Calculated properties

Task: estimate the mBEEF result for tetragonal CS2 in P42/mnm, #136 ((001) plane strained biaxially by +1.5%).
Answer: electron effective mass m* 1.78 m_0

Q: What does PBEsol give for Co11Si5 in Pm-3m (remark: without LO-TO splitting)?
A: The highest optical phonon frequency at Γ is 403 cm^-1.